LaRhNiAl₂ (100) (No. 129), d_slab = 6.4 Å
functional: MACE-MPA-0 (machine-learned potential)
surface energy γ: 1.20 J/m2

Co3Zn (P4/mmm), (110) surface, 3.6 Å film
functional: PBEsol+SOC
remark: doubtful: it includes the strain energy of another functional's geometry
surface energy γ: 2.33 J/m2

La₂SnSe₅ (100) (No. 55), d_slab = 12.1 Å
functional: HSE06
remark: doubtful: it includes the strain energy of another functional's geometry
surface energy γ: 0.31 J/m2

MoCo3Si5 (P3m1), (11-20) surface, 3.8 Å film
functional: MACE-MPA-0 (machine-learned potential)
surface energy γ: 1.76 J/m2